Calculated properties

| crystal | space group | system | theory | remark | binding energy to the dislocation (positive if they attract, Fermi level 0.17 eV above the valence band) [eV] | binding energy to the dislocation (positive if they attract, Fermi level 0.92 eV above the valence band) [eV] |
|---|---|---|---|---|---|---|
| Si | Fd-3m | interstitial Si at the Frank partial of vacancy type, Burgers vector 1/3⟨111⟩, line along ⟨110⟩, fault plane (111), core structure: 5/7 ring, with every atom fourfold, one defect per 15.4 Å of line | HSE06 on r²SCAN geometries | the same calculation in r2SCAN missed its lab check; may include the metastable core's own relaxation | 2.01 | 3.12 |